Compound, Symmetry, Method, Result, observed
CeCo2P2, I4/mmm, r2SCAN, largest site-resolved magnetic moment 1.05 μ_B; magnetization 0.00 T; magnitude of the spin polarization at the Fermi level 0.0 %, -
C₂S₄Sc₃Zr₃, "R3m, #160", r2SCAN, ΔH_f -1.70 eV/atom, -
HP-Bi₂O₃, "P31c, #159", r2SCAN, mass density 9.64 g/cm^3; E_compound − E_competing phases 35 meV per atom; cohesive energy 3.87 eV/atom, "Bi2O3 (P21/c): cohesive energy 1735.6 kJ/mol (298 K, standard enthalpy of atomisation); Bi2O3 (α (bismite), P21/c): density 9.371 g/cm³ (298 K, X-ray density)"
KTi2F9, P4/mmm, r2SCAN, atomic volume 19.4 A^3/atom, -
Zr4FeOsB4, Pmm2, PBE, mass density 8.36 g/cm^3; E_compound − E_competing phases 59 meV per atom; cohesive energy 7.02 eV/atom; density of states at the Fermi energy 0.31 per eV per atom, -
Rb₂(OH)₂·H₂O, "Pm, #6", r2SCAN+rVV10, magnetic moment per atom 0.00 μB/atom, -
B₂RuTa₂, "P4/mbm, #127", PBE, mass density 13.50 g/cm^3; E_compound − E_competing phases 37 meV per atom; cohesive energy 7.78 eV/atom; density of states at the Fermi energy 0.39 per eV per atom, -
Chevrel-phase Mo₃S₄, -, r2SCAN, magnetic moment per atom 0.00 μB/atom, -